With transition-state theory on rev-vdW-DF2//r2SCAN+rVV10, we obtain for the reaction Hf(NMe2)4 → Hf(NMe2)3* + NMe2* (Hf(NMe2)4 = tetrakis(dimethylamido)hafnium) at a full inhibitor layer of dichlorodimethylsilane (bound by SiMe2Cl2 → SiC2H6* + 2 Cl*; 2.0 per nm²) on clean tungsten (110) surface (1.48 nm² cell, gas at 10 Pa) (remark: not checked against measurements; the inhibitors move aside, over an unknown barrier; the product can fall back, so it assumes a further step that takes 1 s; with estimated vibrations) a log10 of net reaction events per site per second at 150 °C, disregarding competing reactions of -10.1, a log10 of net reaction events per site per second at 250 °C, disregarding competing reactions of -11.6 and a log10 of net reaction events per site per second at 350 °C, disregarding competing reactions of -12.9.